Calculated properties

## Ta2NbGe2 in P4/mbm, #127
SevenNet-0 (machine-learned potential) results
lowest optical phonon at the zone centre (negative if imaginary): 57.06 cm⁻¹

## Sc3Pd2In4 in P3, Lu substituting for Sc, 1 in 9
r²SCAN results
substitution energy: -0.06 eV

## Mg4NiO5 in C2/m, #12
GGA-PBEsol results
lowest optical phonon at the zone centre (negative if imaginary): 195.4 cm⁻¹

## Ga5Al2N5P2 in P1, #1, neutral Ga on the Al site (Ga_Al) (3-fold site), 28-atom host supercell, chemical potentials taken from the elemental phases
r2SCAN+D3(BJ) results
remark: doubtful: it includes the strain energy of another functional's geometry
defect formation energy: 1.50 eV